Simulation summary

With PBEsol ΔSCF on r2SCAN+rVV10 geometries, we obtain for a surface O atom (bonded to Si, and to Ga of the adsorbate; accepting an H bond from O; 0.4 Å below the adsorbate-free surface's top heavy atom) beside the adsorbed product of the step O-GaEt2* + O3 → O-GaEt(CH2CH2-OOOH)* (earlier: GaEt3 binds at O-H and loses Et as C2H6) on low-cristobalite SiO2 (101) facet terminated by single silanols at 4.9/nm² (coverage 0.61 per nm²) (remark: its lab check passed, but had no case like this; the product may have lower forms) an O 1s core-level binding energy (CLBE, from the surface's pre-adsorption vacuum level, aligned to one measured peak) of 536.63 eV and an O 1s chemical shift referenced to the substrate's own O 1s line of -1.32 eV.

With r2SCAN+rVV10, we obtain for Si/TiC(100) (single adatom, bare surface) (remark: not checked against measurements) an adsorption energy relative to the free atom (negative = bound) of -4.045 eV.

Calculations on a C atom (bonded to 3 H and C, and to Mo of the surface) of intact adsorbed Ta(NtBu)(NEt2)3 on adsorbate-free Mo (110) facet (coverage 0.65 per nm²) with r2SCAN on r2SCAN+rVV10 geometries yield a Bader atomic charge q(C) in the electronic ground state of -0.12 e, a QTAIM charge of C in the presence of the core hole, including the hole's charge of -1.18 e and a screening electrons gained by the adsorbate with the core hole (Bader count, which overstates charge transfer) of 0.60.

With optB88-vdW//rev-vdW-DF2, we obtain for SiHCl2 on Ni/Si-terminated NiSi(111) with 2.6 preadsorbed PF3 per nm² (1.16 nm² cell) (remark: the same calculation in rev-vdW-DF2 missed its lab check on clean surfaces) a ΔE_form with HCl, SiH4 and H2 gases as the energy reference of -2.65 eV and an adsorption energy relative to that on the clean surface (positive = destabilized) of 0.10 eV.

With DFT-r2SCAN, we obtain for an In atom (bonded to 5 O; to 6 O without the defect; 3.16 Å from the defect) at interstitial H (charge -1; as a hydroxyl; nearest metals Ga at 2.7 Å, Zn at 2.7 Å, In at 2.8 Å, In at 3.0 Å and In at 3.2 Å) in amorphous indium gallium zinc oxide with an atomic ratio of In:Ga:Zn = 10:1:1 (remark: not checked against measurements; a learned potential made the glass; it may ionize in a larger cell; metals trap two of the electrons, and in HSE06 such forms are almost never as stable as charge +1; includes a lasting rearrangement of the glass; without the cell's charged background, about 0.2 eV higher per unit of positive charge; with the core hole its sign may differ) an In 1s binding energy shift in the initial-state approximation, relative to the In mean in the pristine film of 0.33 eV and an initial-state contribution to the In 1s binding energy shift, referenced to the same atom with no defect present of 0.18 eV.

Calculations on the recoil ejection of SiBr from the surface of Si(111), with one H on each top Si atom, then modified (H replaced by Br: 0.9 per nm²) (kick along the outward normal to the group SiBr as a whole, which has 3 Si-Si bonds to the surface and whose Si lies 2.26 Å below the highest atom, 1.15 nm² cell at 0 K) with DFT-r2SCAN yield a mean Si-Si anchoring bond length, pre-kick of 2.34 angstrom, an intragroup Si-Br bond length before the kick of 2.26 angstrom and a Q_Bader(group) before recoil of -0.24 e.

With DFT-HSE06, we obtain for Zn on Al's site next to a vacancy of Al in alpha-Al2O3 in R-3c (charge -1, spin 3/2, about C1 symmetry, nucleus: O with 4 Al at 1.86 to 2.07 Å, 2.28 Å from the atom with the most spin) (remark: the ground state is unsure) an atomic p spin population ρp (PAW sphere) of 0.124 electrons.

Calculations on the reaction AlMe3 → AlMe2* + Me* (dissociative adsorption) on bare Cu(110) (1.08 nm² cell) with RPBE//r2SCAN+rVV10 (remark: r2SCAN+rVV10 missed its lab check on barriers) yield an energy barrier measured from the adsorbed state of 0.08 eV, a saddle-point energy relative to the separated reactants of 0.09 eV and a reverse activation barrier Ea(rev) of 0.08 eV.